Calculated properties

Compound	Case	Theory	Remark	Ionization energy [eV]
BiSnSbTe4	two-dimensional structure	GGA-PBEsol	-	5.00
GeBi2Te4	two-dimensional structure	DFT-LDA	doubtful	4.86
SbInSe2Te	two-dimensional structure	revPBE+D3(BJ)	doubtful	4.84
Sn2TiS3Se3	two-dimensional structure	HSEsol	doubtful	6.66